Computed values

Crystal  Space group  System  Method  Remark  Result
RP-phase Ca₄Zr₃O₁₀  -  (001) film coherently strained by -2% in plane, P21/c, undistorted RP cell frame with a ≤ b  r2SCAN+rVV10  this method missed its lab check; the Ruddlesden-Popper cell can't hold tilts that may lower it; r2SCAN+rVV10 missed a lab check of how strain shifts anatase's soft mode  soft-mode wavenumber along a 122 cm^-1; b-axis soft-mode frequency 122 cm^-1; soft-mode frequency (E ∥ c) 83 cm^-1; fractional soft-mode contribution to ε_ion along a 0.11; fraction of the b-axis ionic permittivity due to the soft mode 0.11; soft-mode share of the c-axis lattice permittivity 0.44
ordered Hf₀.₅Zr₀.₅O₂  Pc, No. 7  W–Al defect pair (W_Hf–Al_Hf), polar orthorhombic phase, Hf and Zr in alternate (001) planes, charge -1, spin 1, about C1 symmetry, nucleus: Zr with 7 O at 2.02 to 2.34 Å, 3.41 Å from the atom with the most spin  DFT-HSE06  -  local spin population from Voronoi analysis 0.005 electrons; spin-up minus spin-down s occupation in the atom's PAW sphere 0.002 electrons; d-orbital spin population in the atom's PAW sphere 0.004 electrons
CCHCHC(O)CCHCHC/Pt(111) adsorption system  -  -  r2SCAN+rVV10//rev-vdW-DF2  the same calculation in rev-vdW-DF2 missed its lab check  formation energy (gas-phase references: CH₄, H₂O, H₂) 10.28 eV
HF/Ge(100) at a coverage of 6.3 HF per nm² (starting from the clean p(2×2) buckled-dimer surface)  -  recoil ejection of HF from the surface, 1.28 nm² cell at 0 K, HF (no covalent bonds to the surface, F highest) kicked as a whole along the outward normal  DFT-r2SCAN  this method missed its lab check on differences between elements' cohesive energies  neutral HF removal energy at frozen geometry 1.17 eV
monoclinic Ga₂O₃  -  vacancy–Ca defect pair (V_O–Ca_Ga), charge +3, spin 1, on the Ga site with 4 O at a mean 1.84 Å and the O site with 3 Ga at a mean 1.91 Å, about C1 symmetry, nucleus: Ga with 4 O at 1.83 to 1.85 Å, 3.32 Å from the atom with the most spin  PBEsol on HSE06 geometries  -  ⁶⁹Ga quadrupole coupling constant 15.0 MHz; local spin population from Voronoi analysis -0.002 electrons
wurtzite BeO  P63mc  F on O's site, net spin 1 μB at charge 0 and 0 μB at charge -1  HISS  one charge is never the lowest (negative U); such values missed their lab check  E(q = 0, Req of q = -1) − E(q = 0, Req of q = 0) 2.61 eV; HR factor, q = 0, starting at the q = -1 geometry 45; effective mode energy in charge state 0, one-dimensional 0/-1 configuration coordinate 53 meV; E(q = -1, Req of q = 0) − E(q = -1, Req of q = -1) 2.36 eV; HR factor, q = -1, starting at the q = 0 geometry 36; effective mode energy in charge state -1, one-dimensional 0/-1 configuration coordinate 61 meV
ordered AlSb₀.₁₂₅As₀.₈₇₅  F4̄3m, No. 216  substitutional Ge on the As site (Ge_As), site 24g of an ordered alloy, 4 Al neighbours, ⟨d⟩ = 2.47 Å  DD-RSH-CAM  may be too deep; this method missed its lab check  acceptor ionization energy (0/−) 0.52 eV; charge-state transition level (0/−) under the CBM 1.27 eV
α-cristobalite SiO2(101) with 4.9 single silanols per nm²  -  reaction O-BH2* + NH3 → O-BH(NH2)* + H2 (co-reactant's ligand exchange; following O-H* + BH3 → O-BH2* + H2; the grafted B is bonded to one O of the surface), 1.63 nm² cell  transition-state theory on rev-vdW-DF2//r2SCAN+rVV10  r2SCAN+rVV10 missed its lab check on barriers  base-10 logarithm of the forward reaction rate (s⁻¹ per vacant site) for the gaseous reactant at 1 Torr and 300 °C 2.9; base-10 logarithm of the forward reaction rate (s⁻¹ per vacant site) for the gaseous reactant at 1 Torr and 400 °C 2.5; log10(k/s⁻¹) from the adsorbed state at 100 °C 0.9; log10(k/s⁻¹) from the adsorbed state at 200 °C 3.3; log10(k/s⁻¹) from the adsorbed state at 300 °C 4.8; log10(k/s⁻¹) from the adsorbed state at 400 °C 5.9
amorphous oxide with a metal composition of In:Ga:Zn = 3:1:2  -  O atom (bonded to 1 In, 1 Ga and 1 Zn; 2.90 Å from the defect) at an O vacancy with one H 4.4 Å away (charge -1; as H on metal; the missing O was bonded to 3 In; the metals nearest to the vacant site are In at 1.5 Å, In at 2.2 Å, Ga at 2.5 Å, In at 2.7 Å and In at 3.5 Å)  LAK on r2SCAN geometries  such values missed their lab check; a learned potential made the glass; it may ionize in a larger cell; metals trap two of the electrons, and in HSE06 such forms are almost never as stable as charge +1; includes a lasting rearrangement of the glass  ¹⁷O C_Q 3.44 MHz
Cu-site Ti in amorphous Cu₅₀Ta₅₀  -  avg. over sites  DFT-r2SCAN  not checked against measurements; a learned potential made the glass; only 1 site gave a value; sites were chosen for an easy hop of the host's atom  defect-pair binding energy with a neighbouring V_Cu (positive: attractive, negative: repulsive) -0.16 eV
initially bare monoclinic HfO2(-111), after adding 10.7 HF per nm²  -  one impact of a neutral 25 eV Ar atom, incidence along the surface normal, impact parameter 1.26 Å with respect to H at 0.3 Å depth and 1.79 Å with respect to F at 0.2 Å depth, surface temperature 0 K, depth counted downward from the top host atom  r2SCAN molecular dynamics  one trajectory, not a mean  depth coordinate of the projectile at time 1.2 fs -2.54 Å; depth coordinate of the projectile at time 7.1 fs -1.89 Å; depth coordinate of the projectile at time 13 fs -1.24 Å; depth coordinate of the projectile at time 19.1 fs -0.59 Å; depth coordinate of the projectile at time 25.6 fs 0.05 Å; depth coordinate of the projectile at time 32.8 fs 0.67 Å
hydroxylated m-ZrO₂(1̄11) at a bridging OH coverage of 4.5 nm⁻²  -  Zr atom (in C3H9NOZr; bonded to N and O, and to 3 O of the surface) of the adsorbed product of the step (O)2Zr(NEtMe)2* + H2O → (O)2Zr(NEtMe)(OH)* + HNEtMe (earlier: Zr(NEtMe)4 binds at O-H and loses NEtMe as HNEtMe, then the grafted group loses NEtMe as HNEtMe to another O-H), θ = 0.75 nm⁻²  PBEsol ΔSCF on r2SCAN+rVV10 geometries  its lab check passed, but had no case like this; its calibration, in a metal, may not carry over; the product may have lower forms; less sure for a transition metal in a compound  Zr 3d5/2 BE (vs. E_vac of the adsorbate-free surface, one-point calibration to experiment) 185.13 eV
theta-Al₂O₃  -  substitutional N on the O site (N_O), at the O site with 3 Al neighbors (average distance 1.79 Å), spin moment 1 μB in the 0 charge state and 0 μB in the -1 charge state, with the -1 charge state in a metastable structure  DFT-r2SCAN  from an extrapolated curve; such barriers missed their lab check, and real ones can be far lower  classical barrier for hole capture at charge state -1 (configuration-coordinate diagram) 0.37 eV
amorphous ternary oxide containing gallium and zinc in a mole ratio of 1 to 2  -  O atom (bonded to 1 Ga and 3 Zn; to 1 Ga and 2 Zn without the defect; 3.48 Å from the defect) at an O vacancy holding one H (charge -1; as H on metal; the missing O was bonded to 3 Ga; nearest metals Ga at 1.5 Å, Ga at 1.9 Å, Ga at 2.0 Å, Zn at 2.5 Å and Zn at 3.4 Å)  LAK on r2SCAN geometries  such values missed their lab check; a learned potential made the glass; it may ionize in a larger cell; metals trap two of the electrons, and in HSE06 such forms are almost never as stable as charge +1  ¹⁷O C_Q 2.35 MHz
initially bare Nb(110), after adsorbing 4.3 F per nm²  -  reaction HF(g) → F(surface) + 1/2 H2(g), 0.92 nm² cell  rev-vdW-DF2//r2SCAN+rVV10  r2SCAN+rVV10 missed its lab check  cumulative average reaction energy up to this coverage, starting from zero -2.05 eV
amorphous ternary oxide containing gallium and zinc in a mole ratio of 1 to 1  -  O atom (bonded to 1 Ga and 2 Zn; 2.92 Å from the defect) at an O vacancy holding one H (charge +1; as H on metal; the missing O was bonded to 2 Ga and 1 Zn; nearest metals Zn at 1.9 Å, Ga at 2.0 Å, Ga at 3.1 Å, Zn at 3.3 Å and Zn at 3.5 Å)  LAK on r2SCAN geometries  such values missed their lab check; a learned potential made the glass  ¹⁷O C_Q 3.68 MHz